Computed values

[revPBE] BiSb3Te6 (Cm): mean density of states in a window of roughly ±0.4 eV centred on EF = 0.091 states/eV per atom
[PET-OMat-S (machine-learned potential)] WMoN2 (P3m1), neutral N vacancy (next to 3 Mo and 1 W), 36-atom cell, from the pure elements: E_form = 1.53 eV
[r2SCAN+rVV10] trigonal AlGaInN₃ (P3m1), neutral point defect Va_N (next to 3 Ga and 1 In), 24-atom cell, chemical potentials of the pure elements (remark: doubtful: it includes the strain energy of another functional's geometry): E_form = 3.28 eV
[PBEsol] PbBi, (010) film, about 13 Å thick (on the ordered crystal's own axes), with Sn for the outermost Pb: work function φ = 3.89 eV